First-principles data

La2RuGa10 in I4/mmm by MACE-MPA-0 (machine-learned potential) -> volume 20.1 Å³ per atom
CsZnInCl6 in P312 by evGW0@r2SCAN -> computed band gap 6.93 eV
TaNb2Cr4Mo in Pmmm by HSE06 -> elastic Debye temperature 364.0 K
Cd3HgSeS3 in P1 by HSE03 -> computed band gap 1.12 eV